Computed values

At the DFT (r2SCAN) level, hexagonal InPt2Ca (space group P63/mmc) shows a resistivity times mean free path along worst axis of 19.1 ×10⁻¹⁶ Ω m².
According to DFT (r2SCAN), tetragonal Ir4NbY2Si3 (space group P-4m2) has an absorption of a small sphere in water (400 to 700 nm) of 11 μm²/μm³ and an absorption of a small sphere in water (700 to 1350 nm) of 5.3 μm²/μm³.